Simulation summary

CrPS4, sheet by r2SCAN meta-GGA → computed band gap 1.3 eV
VWMn4 intermetallic (space group P-3m1, trigonal) by MACE-MPA-0 (machine-learned potential) → shear modulus (Hill average) 87.04 GPa, Young's modulus (Hill average) 230.5 GPa, elastic constant C11 332.3 GPa, elastic constant C12 159.2 GPa, elastic constant C13 157.2 GPa, elastic constant C33 351.9 GPa
C6H23N3NiO7Se (space group P-1, triclinic), at the lattice parameters of C6H23N3NiO7S by rVV10 → largest spin moment on one atom 1.565 μB
Co5Cu intermetallic (space group P2/m, monoclinic), -1.5% isotropic strain within the (010) plane by MEAM (force field) → volume 11 Å³ per atom
BeCaSbH (space group P3m1, trigonal) by TASK → mean electron mass 0.45 electron masses
AlGaCu2Te2Se2 (space group C2, monoclinic) by r2SCAN meta-GGA → energy of formation -0.5 eV per atom
Mg3In2Ga3 intermetallic (space group Immm, orthorhombic) by rSCAN (remark: doubtful: it includes the strain energy of another functional's geometry) → energy of formation -0.1 eV per atom
IrAl8 (space group I4/mmm), at 20 GPa by HSE06 hybrid DFT → computed band gap 0.0 eV
Pd4CoIr7 intermetallic (space group C2, monoclinic) by v2-sregTM → density of states within about 0.4 eV of the Fermi level 1.105 states/eV per atom, spin polarisation near the Fermi level 2.31 %, largest spin moment on one atom 1.921 μB
TaTi6 intermetallic (space group I4/mmm, tetragonal) by r2SCAN meta-GGA → bulk modulus 116 GPa
Hf4NbFe5 (space group P4/mmm), no spin by DFT (PBEsol) → computed band gap 0.0 eV
FePt (iron platinum) (space group R-3m, rhombohedral) by LDA (VWN) → net moment 1.5 μB per atom [observed: FePt (L1_0, P4/mmm): saturation moment per atom = 1.7 μB (approximate value, magnetometry)]
magnesium tin cadmium selenide (Mg2SnCdSe4) (space group C2/m, monoclinic), -1.5% isotropic strain within the (010) plane by DFT (PBEsol) (remark: doubtful: the gap is so narrow that the bands may be inverted) → mean electron mass 0.25 electron masses
InAlPSb (space group P-4m2) by r2SCAN meta-GGA → elastic constant C13 46.17 GPa, elastic constant C33 91.77 GPa, elastic constant C44 40.05 GPa, Poisson's ratio (Hill average) 0.275, Vickers hardness (empirical estimate) 4.936 GPa, longitudinal speed of sound in a polycrystal 4.845 km/s
sodium niobium telluride (NaNbTe2) (space group P-6m2, hexagonal) by HSE06 hybrid DFT → mean electron mass 0.43 electron masses
cadmium tin oxide (Cd6SnO8) (space group Fm-3m, cubic), P = 2 GPa by mBEEF → volume 14 Å³ per atom